When alpha-FeSO₄ (Cmcm) (collinear AFM, moments changing sign from one (110) plane to the next) is calculated with revPBE, the magnetization M is 0.0 Bohr magnetons per atom.